Computed values

We ran rev-vdW-DF2 on ZrSnPtS₄Se₂ in Cm (remark: doubtful: the cell and its end members may not have kept one structure) and found that its energy relative to the composition-weighted average of ZrSn₂S₄Se₂ and ZrPt₂S₄Se₂ in their Cm forms is 0.027 meV atom⁻¹.